First-principles data

Formula, Symmetry, Case, Theory, Remark, Result
rhombohedral Sb2Te3, R-3m, "Bi on Te's site, on the 6c site with 3 Sb neighbours at a mean 3.00 Å", DD-RSH-CAM + a hydrogenic model with r2SCAN's band mass, "an unsure finite-size correction; spin-orbit coupling matters here, and is left out; this method missed its lab check", transition level above valence band (0/-1) 0.00 eV; transition level below conduction band (0/-1) 0.28 eV
cubic Sc2O3, Ia-3, interstitial Mo, HSE06, a lower state may be missing; less sure for a partly filled d or f shell; an unsure finite-size correction; the host's gap may be too narrow; this method missed its lab check, transition level above valence band (+6/+5) 0.81 eV; transition level below conduction band (+6/+5) 4.90 eV
ordered Hf0.5Zr0.5O2, Pc, "complex formed by C on the O site and W on the Hf site, atomically ordered alloy, global-minimum geometry for each charge state q", HSE06, its two charges lie on unlike sites or axes; not checked against measurements, transition level above valence band (-1/-2) 4.85 eV; pressure coefficient of the transition level's height above the valence band (-1/-2) 20 meV/GPa; pressure coefficient of the transition level's depth below the conduction band (-1/-2) -10 meV/GPa
IGZO, P2/m, "complex formed by Sn on the Ga site and an In vacancy, ordered-cation cell, In site, coordination number 6 (O), d_avg = 2.19 Å, M = 2 μB (q = 0), M = 1 μB (q = -1)", HISS, one charge is never the lowest (negative U); the same atoms are lower as another defect; this method missed its lab check, transition level above valence band (0/-1) 1.61 eV; transition level below conduction band (0/-1) 2.43 eV
quartz (silica), P3_221, "complex formed by Mg on the Si site and an O vacancy, overall spin moment 1 μB when the defect charge is +1, 0 μB when it is 0", HISS, this method missed its lab check, transition level above valence band (+1/0) 2.00 eV; transition level below conduction band (+1/0) 6.98 eV
4H-silicon carbide, -, "complex formed by Ga on the Si site and a Si vacancy, first defect on the hexagonal (h) and second on the cubic (k) Si site, net magnetic moment 3 μB when the charge is -2 and 2 μB when it is -3", HISS, the spin is unsure; the pair isn't bound at some charges; this method missed its lab check, transition level above valence band (-2/-3) 3.01 eV; transition level below conduction band (-2/-3) 0.67 eV
silicon, -, "complex formed by substitutional Pt and substitutional Te, overall spin moment 1 μB when the defect charge is +1, 0 μB when it is 0", HSE06, the spin is unsure, transition level above valence band (+1/0) 0.62 eV; transition level below conduction band (+1/0) 0.52 eV
B-Nb2O5, C2/c, interstitial Pt, DD-RSH-CAM, "a lower state may be missing; spin-orbit coupling matters here, and is left out; less sure for a partly filled d or f shell; a charge may not be stable; this method missed its lab check", transition level above valence band (+5/+4) 1.06 eV; transition level below conduction band (+5/+4) 3.75 eV
free-standing 2H-MoTe2 monolayer with Os at the Mo site, -, -, dielectric-dependent range-separated hybrid r2SCAN, a charge is only barely stable; such values missed their lab check, transition level above valence band (+2/+1) 0.11 eV; transition level below conduction band (+2/+1) 1.79 eV; transition level relative to the vacuum level (+2/+1) -5.29 eV
wurtzite AlN, P63mc, "Sc on Al's site next to a vacancy of Al, net spin 1 μB at charge -2 and 0 μB at charge -3, in a metastable form at charge -2", HISS, this method missed its lab check, transition level above valence band (-2/-3) 3.27 eV; transition level below conduction band (-2/-3) 3.34 eV
hafnium oxide, Pca2_1, "O interstitial, overall spin moment 0 μB when the defect charge is 0, 1 μB when it is -1", DD-r2SCAN, one charge is never the lowest (negative U), transition level above valence band (0/-1) 3.16 eV; transition level below conduction band (0/-1) 3.71 eV
"extra Mn atom in organosilicate glass (SiCOH), CH2 bridge fraction 25%", -, "most stable site in each amorphous cell, cell-averaged", HSE06 on r2SCAN geometries, not checked against measurements; the glass is a bond-switching model, transition level above valence band (+2/+1) 2.63 eV; transition level above valence band (+1/0) 2.91 eV
wurtzite GaN, P63mc, "F on N's site next to Sn on Ga's site, in its lowest form at each charge", r2SCAN, the pair may not be bound; its two charges lie on unlike sites or axes; not checked against measurements, transition level above valence band (+3/+1) 0.70 eV; pressure coefficient of the transition level's height above the valence band (+3/+1) -13 meV/GPa; pressure coefficient of the transition level's depth below the conduction band (+3/+1) 48 meV/GPa
ordered AlSb0.75As0.25, P-43m, "Zn interstitial, alloy with an ordered atomic arrangement", G₀W₀@r2SCAN + r2SCAN+rVV10 relaxation energies, "a charge may not be stable; a lower state may be missing; spin-orbit coupling matters here, and is left out; not converged with the cell's size; not checked against measurements", transition level above valence band (+2/+1) 0.33 eV
tellurobismuthite (bismuth telluride), -, Ba on the Bi site, DD-RSH-CAM + a hydrogenic model with r2SCAN's band mass, "spin-orbit coupling matters here, and is left out; this method missed its lab check", transition level above valence band (0/-1) 0.00 eV; transition level below conduction band (0/-1) 0.70 eV
magnesium aluminate spinel, Fd-3m, Ti interstitial, HSE06, a lower state may be missing; less sure for a partly filled d or f shell; the host's gap may be too narrow; this method missed its lab check, transition level above valence band (+1/0) 6.89 eV; transition level below conduction band (+1/0) 0.29 eV
cubic ceria, -, Se on the O site, DD-RSH-CAM, r2SCAN misplaces the host's 4f levels; an unsure finite-size correction, transition level above valence band (+6/0) 2.59 eV; transition level below conduction band (+6/0) 2.54 eV
zircon-type hafnium silicate, -, Na on the Si site, r2SCAN with HSE06 band edges, the host's gap may be too narrow; the carriers probably lie mostly on the host's atoms, transition level above valence band (0/-2) 2.44 eV; transition level below conduction band (0/-2) 4.81 eV
hexagonal lanthanum oxide, P-3m1, "O interstitial, overall spin moment 1 μB when the defect charge is -1, 0 μB when it is -2", HSE06, one charge is never the lowest (negative U), transition level above valence band (-1/-2) 1.58 eV; transition level below conduction band (-1/-2) 3.66 eV
Mn adatom on free-standing monolayer 2H-MoS2, -, -, rev-vdW-DF2, its spin or shape changed in this method; such values missed their lab check, transition level above valence band (+1/0) 1.02 eV; transition level below conduction band (+1/0) 0.71 eV; transition level relative to the vacuum level (+1/0) -5.14 eV
zinc telluride, -, Gd on the Zn site, DD-RSH-CAM, "spin-orbit coupling matters here, and is left out; this method missed its lab check; 4f levels left out", transition level above valence band (+1/0) 2.15 eV; transition level below conduction band (+1/0) 0.66 eV; transition level above valence band (0/-1) 2.53 eV; transition level below conduction band (0/-1) 0.27 eV
theta-alumina, -, "complex formed by Hf on the Al site and Si on the Al site, most stable geometry for each charge state", r2SCAN, not checked against measurements, transition level above valence band (0/-1) 5.18 eV; pressure coefficient of the transition level's height above the valence band (0/-1) 5 meV/GPa; pressure coefficient of the transition level's depth below the conduction band (0/-1) 40 meV/GPa
antiferrodistortive strontium titanate, -, "Ru on the Ti site, overall spin moment 2 μB when the defect charge is 0, 1 μB when it is -1", r2SCAN, depends on the cell's size; may include a distortion of the host itself; this method missed its lab check, transition level above valence band (0/-1) 1.71 eV; transition level below conduction band (0/-1) 0.59 eV
an extra Co atom in hydrogenated amorphous silicon carbonitride (SiCN:H) with 21% H, -, mean over cells' lowest sites, PBEsol on r2SCAN geometries, not checked against measurements; the glass is a bond-switching model; the guest binds to a flaw of the glass in some cells; this method may prefer other sites, transition level above valence band (+1/0) 1.20 eV; transition level above valence band (0/-1) 1.55 eV
ferroelectric orthorhombic zirconia, -, Gd on the Zr site, DD-RSH-CAM, "set by a bond between the host's own atoms, which hardly bind the guest; this method missed its lab check; 4f levels left out", transition level above valence band (+1/-1) 1.46 eV; transition level below conduction band (+1/-1) 5.01 eV
cuprite (cuprous oxide), -, B on the Cu site, G₀W₀@r2SCAN + r2SCAN relaxation energies, "spin-orbit coupling matters here, and is left out; not converged with the cell's size; not checked against measurements", transition level above valence band (+2/+1) -0.05 eV
β-Si3N4, P63/m, "O on N's site next to a vacancy of N, on the N site with 3 Si neighbours at a mean 1.73 Å and the N site with 3 Si neighbours at a mean 1.74 Å, net spin 0 μB at charge -2 and 1 μB at charge -3", HISS, this method missed its lab check, transition level above valence band (-2/-3) 5.71 eV; transition level below conduction band (-2/-3) 0.91 eV
carbon, Fd-3m, "complex formed by substitutional Al and a C interstitial, most stable geometry for each charge state", r2SCAN, the spin is unsure, transition level above valence band (-1/-2) 3.48 eV; pressure coefficient of the transition level's height above the valence band (-1/-2) 0 meV/GPa; pressure coefficient of the transition level's depth below the conduction band (-1/-2) 5 meV/GPa
B20 ruthenium monosilicide, -, Pd interstitial, HSE06, "an unsure finite-size correction; a lower state may be missing; spin-orbit coupling matters here, and is left out; less sure for a partly filled d or f shell; this method missed its lab check", transition level above valence band (0/-1) 0.38 eV; transition level below conduction band (0/-1) 0.36 eV
an extra Mo atom in amorphous SiOₓ with x = 1.75, -, mean over cells' lowest sites, PBEsol on r2SCAN geometries, not checked against measurements; the glass is a bond-switching model, transition level above valence band (+2/+1) 0.77 eV; transition level above valence band (+1/0) 1.66 eV
double Cl substitution at adjacent upper and lower Se sites of an isolated 2H-WSe2 monolayer, -, -, r2SCAN+rVV10, such values missed their lab check, transition level above valence band (+2/+1) 0.16 eV; transition level below conduction band (+2/+1) 1.54 eV; transition level relative to the vacuum level (+2/+1) -5.19 eV; transition level above valence band (+1/0) 0.65 eV; transition level below conduction band (+1/0) 1.05 eV; transition level relative to the vacuum level (+1/0) -4.70 eV
ZrSiO4, I41/amd, "F on O's site next to P on Si's site, in its lowest form at each charge", DD-r2SCAN, the pair may not be bound; not checked against measurements, transition level above valence band (+2/0) 4.66 eV; pressure coefficient of the transition level's height above the valence band (+2/0) 3 meV/GPa; pressure coefficient of the transition level's depth below the conduction band (+2/0) 24 meV/GPa